Experimentally, La2CdS4 (Th3P4 type, I-43d) has a band gap of 2.6 eV. r²SCAN gives La2CdS4 (Fd-3m) a computed direct band gap of 1.543 eV.
LDA predicts that Al4SnSiS2 (I-4) has a computed band gap of 0.79 eV.
M06-SX predicts that Ba5Bi2OS (P4/mmm) has a computed direct band gap of 0.929 eV.
PBEsol predicts that Li2EuGeS4 (I-42m) ((100) biaxial strain, ε = +1.5%) has a net magnetization of 0.88 μB/atom.
PBEsol gives FeNi5 (Pmmm) (shear strain of +2.25% between the [001] and [010] directions) a net magnetization of 0.95 μB/atom.
PET-OMat-S (machine-learned potential) gives Fe3Co4Si (I4/mmm) (remark: without LO-TO splitting) a highest optical phonon frequency at Γ of 320 cm-1.
r²SCAN predicts that PtAgO2 (P2/m) has a volume per atom of 13.6 Å³/atom.
HISS predicts that vanadium carbide (P-6m2) has an incompressibility of 310 GPa.
PET-OMAD-S+D3(BJ) (machine-learned potential) gives SbAs5S3Se6 (Cm) (uniaxial [100] strain of +1.5%) a volume per atom of 21.0 Å³/atom.
PBEsol gives Ba2AlBiO6 (Fm-3m) a longitudinal wave speed cL in a polycrystal of 5.881 km s⁻¹, a vt (polycrystal) of 3.478 km s⁻¹ and a Debye temperature ΘD from the average sound velocity of 483.9 K.
PET-OMat-S (machine-learned potential) gives MoCr3B4 (Pm) a volume per atom of 8.9 Å³/atom.
LDA predicts that YScGaN3 (Imm2) has a hole effective mass mh* harmonically averaged over directions of 0.456 m0.
r²SCAN-L predicts that Ti6Ge2Pt (P-62m) has an E_form of -0.59 eV atom⁻¹.
PBEsol predicts that CsClF2 (P6_3/mmc) has an elastic modulus C11 of 20.88 GPa, an elastic modulus C12 of 12.66 GPa, an elastic modulus C13 of 10.61 GPa, an elastic modulus C33 of 13.84 GPa and an elastic modulus C44 of -1.29 GPa.
WC predicts that AlGa4Sb3As2 (R3m) has a density of electronic states g(E) within roughly 0.2 eV on either side of the Fermi level of 0.034 states/eV per atom.
PBEsol gives Mg2HgS2Te (Cm) a theoretical density of 4.605 g/cm3, a mean NN distance of 2.515 angstrom, a unit-cell edge length a of 13.99 angstrom, a b-axis length of 4.243 angstrom, a cell length c of 5.905 angstrom and a β angle of the conventional unit cell of 114.8 deg.